At the r2SCAN level, ThCuSi (P-6m2) shows a plasma frequency of 3.74 eV, a root mean square (RMS) electron velocity on the Fermi surface of 4.22 ×10⁵ m/s, a bulk resistivity × electron mean free path of 15.8 ×10⁻¹⁶ Ω m², a ħω_p,min of 3.67 eV, an ω<sub>p</sub>,max of 3.77 eV and a resistivity–mean free path product along the best axis of 15.7 ×10⁻¹⁶ Ω m². According to r2SCAN, SrPdIn (Pnma) has a plasma frequency of 3.81 eV, a root mean square (RMS) electron velocity on the Fermi surface of 5.44 ×10⁵ m/s, a bulk resistivity × electron mean free path of 19.7 ×10⁻¹⁶ Ω m², a ħω_p,min of 2.97 eV, an ω<sub>p</sub>,max of 4.83 eV and a resistivity–mean free path product along the best axis of 12.2 ×10⁻¹⁶ Ω m². According to r2SCAN, V<sub>6</sub>NiPt (Pm-3) has a plasma frequency of 2.45 eV, a root mean square (RMS) electron velocity on the Fermi surface of 1.70 ×10⁵ m/s and a bulk resistivity × electron mean free path of 16.3 ×10⁻¹⁶ Ω m². At the r2SCAN level, Cu6Zn5Ga (Cmmm) shows a plasma frequency of 8.79 eV, a root mean square (RMS) electron velocity on the Fermi surface of 13.1 ×10⁵ m/s, a bulk resistivity × electron mean free path of 8.45 ×10⁻¹⁶ Ω m², a ħω_p,min of 8.63 eV, an ω<sub>p</sub>,max of 9.08 eV and a resistivity–mean free path product along the best axis of 7.86 ×10⁻¹⁶ Ω m². At the r2SCAN+rVV10 level, LaCuSb2 (P4/nmm) shows a plasma frequency of 4.84 eV, a root mean square (RMS) electron velocity on the Fermi surface of 7.86 ×10⁵ m/s, a bulk resistivity × electron mean free path of 20.7 ×10⁻¹⁶ Ω m², a ħω_p,min of 1.57 eV, an ω<sub>p</sub>,max of 5.82 eV and a resistivity–mean free path product along the best axis of 15.0 ×10⁻¹⁶ Ω m². At the r2SCAN level, beta-V<sub>3</sub>S shows a plasma frequency of 1.87 eV, a root mean square (RMS) electron velocity on the Fermi surface of 1.66 ×10⁵ m/s, a bulk resistivity × electron mean free path of 25.9 ×10⁻¹⁶ Ω m², a ħω_p,min of 1.81 eV, an ω<sub>p</sub>,max of 1.98 eV and a resistivity–mean free path product along the best axis of 25.1 ×10⁻¹⁶ Ω m². According to r2SCAN, Pd<sub>7</sub>ZnAs<sub>2</sub> (I4/mmm) has a plasma frequency of 4.66 eV, a root mean square (RMS) electron velocity on the Fermi surface of 6.16 ×10⁵ m/s, a bulk resistivity × electron mean free path of 15.4 ×10⁻¹⁶ Ω m², a ħω_p,min of 4.31 eV, an ω<sub>p</sub>,max of 5.30 eV and a resistivity–mean free path product along the best axis of 12.0 ×10⁻¹⁶ Ω m². At the r2SCAN+rVV10 level, CaInP (P4/nmm) shows a plasma frequency of 3.57 eV, a root mean square (RMS) electron velocity on the Fermi surface of 7.15 ×10⁵ m/s, a bulk resistivity × electron mean free path of 29.9 ×10⁻¹⁶ Ω m², a ħω_p,min of 2.17 eV, an ω<sub>p</sub>,max of 4.10 eV and a resistivity–mean free path product along the best axis of 23.5 ×10⁻¹⁶ Ω m². At the r2SCAN level, LaPtAl (Pnma) shows a plasma frequency of 2.56 eV, a root mean square (RMS) electron velocity on the Fermi surface of 3.57 ×10⁵ m/s, a bulk resistivity × electron mean free path of 30.9 ×10⁻¹⁶ Ω m², a ħω_p,min of 2.05 eV, an ω<sub>p</sub>,max of 2.91 eV and a resistivity–mean free path product along the best axis of 26.9 ×10⁻¹⁶ Ω m². According to r2SCAN, RhZn2Ge2 (C2/m) has a plasma frequency of 4.71 eV, a root mean square (RMS) electron velocity on the Fermi surface of 6.89 ×10⁵ m/s, a bulk resistivity × electron mean free path of 16.6 ×10⁻¹⁶ Ω m², a ħω_p,min of 3.28 eV, an ω<sub>p</sub>,max of 5.77 eV and a resistivity–mean free path product along the best axis of 11.5 ×10⁻¹⁶ Ω m². According to r2SCAN, Mg2InGe (P21/m) has a plasma frequency of 5.12 eV, a root mean square (RMS) electron velocity on the Fermi surface of 9.20 ×10⁵ m/s, a bulk resistivity × electron mean free path of 18.2 ×10⁻¹⁶ Ω m², a ħω_p,min of 4.54 eV, an ω<sub>p</sub>,max of 5.42 eV and a resistivity–mean free path product along the best axis of 16.4 ×10⁻¹⁶ Ω m². According to r2SCAN, Sc<sub>2</sub>RhAl<sub>3</sub> (R-3m) has a plasma frequency of 4.27 eV, a root mean square (RMS) electron velocity on the Fermi surface of 4.65 ×10⁵ m/s, a bulk resistivity × electron mean free path of 13.3 ×10⁻¹⁶ Ω m², a ħω_p,min of 4.25 eV, an ω<sub>p</sub>,max of 4.32 eV and a resistivity–mean free path product along the best axis of 12.1 ×10⁻¹⁶ Ω m². According to r2SCAN, La<sub>3</sub>GeSi (Pmmn) has a plasma frequency of 2.42 eV, a root mean square (RMS) electron velocity on the Fermi surface of 3.05 ×10⁵ m/s, a bulk resistivity × electron mean free path of 28.6 ×10⁻¹⁶ Ω m², a ħω_p,min of 1.82 eV, an ω<sub>p</sub>,max of 2.85 eV and a resistivity–mean free path product along the best axis of 21.4 ×10⁻¹⁶ Ω m². At the r2SCAN level, Ti2RuPt5 (Pbam) shows a plasma frequency of 3.67 eV, a root mean square (RMS) electron velocity on the Fermi surface of 3.69 ×10⁵ m/s, a bulk resistivity × electron mean free path of 15.2 ×10⁻¹⁶ Ω m², a ħω_p,min of 3.61 eV, an ω<sub>p</sub>,max of 3.72 eV and a resistivity–mean free path product along the best axis of 14.7 ×10⁻¹⁶ Ω m². According to r2SCAN, TiCu<sub>2</sub>Si<sub>2</sub> (I4/mmm) has a plasma frequency of 2.47 eV, a root mean square (RMS) electron velocity on the Fermi surface of 3.78 ×10⁵ m/s, a bulk resistivity × electron mean free path of 33.0 ×10⁻¹⁶ Ω m², a ħω_p,min of 2.29 eV, an ω<sub>p</sub>,max of 2.79 eV and a resistivity–mean free path product along the best axis of 25.0 ×10⁻¹⁶ Ω m². According to r2SCAN, Ni<sub>4</sub>InSi (Pmc2<sub>1</sub>) has a plasma frequency of 2.83 eV, a root mean square (RMS) electron velocity on the Fermi surface of 3.36 ×10⁵ m/s, a bulk resistivity × electron mean free path of 22.0 ×10⁻¹⁶ Ω m², a ħω_p,min of 2.29 eV, an ω<sub>p</sub>,max of 3.58 eV and a resistivity–mean free path product along the best axis of 14.2 ×10⁻¹⁶ Ω m². According to r2SCAN, NiP3 (Im-3) has a plasma frequency of 2.67 eV, a root mean square (RMS) electron velocity on the Fermi surface of 2.88 ×10⁵ m/s and a bulk resistivity × electron mean free path of 21.5 ×10⁻¹⁶ Ω m². According to r2SCAN, PuB<sub>2</sub> (P6/mmm) has a plasma frequency of 3.82 eV, a root mean square (RMS) electron velocity on the Fermi surface of 2.90 ×10⁵ m/s, a bulk resistivity × electron mean free path of 10.9 ×10⁻¹⁶ Ω m², a ħω_p,min of 3.35 eV, an ω<sub>p</sub>,max of 4.03 eV and a resistivity–mean free path product along the best axis of 9.86 ×10⁻¹⁶ Ω m². According to r2SCAN, La<sub>2</sub>CeNiPt<sub>2</sub>Sn<sub>3</sub> (Amm2) has a plasma frequency of 2.19 eV, a root mean square (RMS) electron velocity on the Fermi surface of 3.35 ×10⁵ m/s, a bulk resistivity × electron mean free path of 36.7 ×10⁻¹⁶ Ω m², a ħω_p,min of 1.80 eV, an ω<sub>p</sub>,max of 2.71 eV and a resistivity–mean free path product along the best axis of 24.8 ×10⁻¹⁶ Ω m². According to r2SCAN, NiPd<sub>4</sub>Zn<sub>5</sub> (P4/mmm) has a plasma frequency of 6.46 eV, a root mean square (RMS) electron velocity on the Fermi surface of 8.23 ×10⁵ m/s, a bulk resistivity × electron mean free path of 10.2 ×10⁻¹⁶ Ω m², a ħω_p,min of 5.05 eV, an ω<sub>p</sub>,max of 7.07 eV and a resistivity–mean free path product along the best axis of 8.31 ×10⁻¹⁶ Ω m². At the r2SCAN level, Sr<sub>3</sub>Pd<sub>3</sub>Si (C2/m) shows a plasma frequency of 2.25 eV, a root mean square (RMS) electron velocity on the Fermi surface of 3.57 ×10⁵ m/s, a bulk resistivity × electron mean free path of 37.6 ×10⁻¹⁶ Ω m², a ħω_p,min of 1.74 eV, an ω<sub>p</sub>,max of 2.54 eV and a resistivity–mean free path product along the best axis of 29.7 ×10⁻¹⁶ Ω m². According to r2SCAN, RhAu<sub>3</sub>Zn<sub>7</sub> (Cmcm) has a plasma frequency of 5.72 eV, a root mean square (RMS) electron velocity on the Fermi surface of 8.42 ×10⁵ m/s, a bulk resistivity × electron mean free path of 13.4 ×10⁻¹⁶ Ω m², a ħω_p,min of 5.45 eV, an ω<sub>p</sub>,max of 6.21 eV and a resistivity–mean free path product along the best axis of 10.7 ×10⁻¹⁶ Ω m². At the r2SCAN level, W<sub>6</sub>Mo<sub>3</sub>Cr (P2<sub>1</sub>/m) shows a plasma frequency of 5.84 eV, a root mean square (RMS) electron velocity on the Fermi surface of 6.31 ×10⁵ m/s, a bulk resistivity × electron mean free path of 9.68 ×10⁻¹⁶ Ω m², a ħω_p,min of 5.68 eV, an ω<sub>p</sub>,max of 6.06 eV and a resistivity–mean free path product along the best axis of 8.92 ×10⁻¹⁶ Ω m². At the r2SCAN level, La12In3Bi (P4/mmm) shows a plasma frequency of 2.90 eV, a root mean square (RMS) electron velocity on the Fermi surface of 2.97 ×10⁵ m/s, a bulk resistivity × electron mean free path of 19.1 ×10⁻¹⁶ Ω m², a ħω_p,min of 2.66 eV, an ω<sub>p</sub>,max of 3.01 eV and a resistivity–mean free path product along the best axis of 17.6 ×10⁻¹⁶ Ω m². At the r2SCAN level, ZrTiAsP (P-6m2) shows a plasma frequency of 2.54 eV, a root mean square (RMS) electron velocity on the Fermi surface of 3.58 ×10⁵ m/s, a bulk resistivity × electron mean free path of 29.5 ×10⁻¹⁶ Ω m², a ħω_p,min of 1.90 eV, an ω<sub>p</sub>,max of 2.81 eV and a resistivity–mean free path product along the best axis of 25.2 ×10⁻¹⁶ Ω m². According to r2SCAN, BaCo<sub>2</sub>Al<sub>9</sub> (P6/mmm) has a plasma frequency of 3.18 eV, a root mean square (RMS) electron velocity on the Fermi surface of 7.19 ×10⁵ m/s, a bulk resistivity × electron mean free path of 35.1 ×10⁻¹⁶ Ω m², a ħω_p,min of 2.74 eV, an ω<sub>p</sub>,max of 3.92 eV and a resistivity–mean free path product along the best axis of 23.6 ×10⁻¹⁶ Ω m². At the r2SCAN level, La2NbIr4Si3 (P-4m2) shows a plasma frequency of 2.40 eV, a root mean square (RMS) electron velocity on the Fermi surface of 2.41 ×10⁵ m/s, a bulk resistivity × electron mean free path of 25.1 ×10⁻¹⁶ Ω m², a ħω_p,min of 1.35 eV, an ω<sub>p</sub>,max of 2.78 eV and a resistivity–mean free path product along the best axis of 19.8 ×10⁻¹⁶ Ω m². At the r2SCAN level, Nb5Ge2Sb (I4/mcm) shows a plasma frequency of 4.17 eV, a root mean square (RMS) electron velocity on the Fermi surface of 4.84 ×10⁵ m/s, a bulk resistivity × electron mean free path of 14.3 ×10⁻¹⁶ Ω m², a ħω_p,min of 3.96 eV, an ω<sub>p</sub>,max of 4.55 eV and a resistivity–mean free path product along the best axis of 12.3 ×10⁻¹⁶ Ω m². According to r2SCAN, LaCuAl11 (C2/m) has a plasma frequency of 6.39 eV, a root mean square (RMS) electron velocity on the Fermi surface of 7.89 ×10⁵ m/s, a bulk resistivity × electron mean free path of 10.2 ×10⁻¹⁶ Ω m², a ħω_p,min of 5.63 eV, an ω<sub>p</sub>,max of 7.07 eV and a resistivity–mean free path product along the best axis of 8.48 ×10⁻¹⁶ Ω m². According to r2SCAN+U+rVV10, BiCrO4 (P2/c) has a plasma frequency of 0.61 eV, a root mean square (RMS) electron velocity on the Fermi surface of 1.80 ×10⁵ m/s, a bulk resistivity × electron mean free path of 257 ×10⁻¹⁶ Ω m², a ħω_p,min of 0.08 eV, an ω<sub>p</sub>,max of 1.00 eV and a resistivity–mean free path product along the best axis of 103 ×10⁻¹⁶ Ω m². According to r2SCAN, Mg<sub>4</sub>InSn (P4/mmm) has a plasma frequency of 4.15 eV, a root mean square (RMS) electron velocity on the Fermi surface of 7.78 ×10⁵ m/s, a bulk resistivity × electron mean free path of 23.6 ×10⁻¹⁶ Ω m², a ħω_p,min of 3.60 eV, an ω<sub>p</sub>,max of 4.39 eV and a resistivity–mean free path product along the best axis of 21.7 ×10⁻¹⁶ Ω m². At the r2SCAN level, Mg<sub>2</sub>Pd<sub>6</sub>Cu (P4<sub>2</sub>/mnm) shows a plasma frequency of 4.24 eV, a root mean square (RMS) electron velocity on the Fermi surface of 7.36 ×10⁵ m/s, a bulk resistivity × electron mean free path of 20.5 ×10⁻¹⁶ Ω m², a ħω_p,min of 2.87 eV, an ω<sub>p</sub>,max of 4.77 eV and a resistivity–mean free path product along the best axis of 16.3 ×10⁻¹⁶ Ω m².